DFT results

* amorphous InGaZnO4 (cooled at 270 K/ps), In atom (with a share of the trapped electrons; neighbours O at 2.02, 2.09 and 2.29 Å; nearest metal Zn at 2.68 Å; 1.43 Å from the defect) at an O vacancy (charge 0; the missing O was bonded to 1 In and 3 Zn; nearest metals In at 1.4 Å, Zn at 1.7 Å, Zn at 2.1 Å, Zn at 2.4 Å and Ga at 3.7 Å): r2SCAN meta-GGA (remark: such values missed their lab check, which had only other elements; a learned potential made the glass) quadrupole coupling C_Q of ¹¹⁵In -348 MHz, field-gradient asymmetry η 0.57